First-principles data

DFT-LDA predicts that RbIO3 (rubidium iodate) (space group R3m) has a softest optical mode frequency at q = 0 (negative if unstable) of 96.89 cm^-1.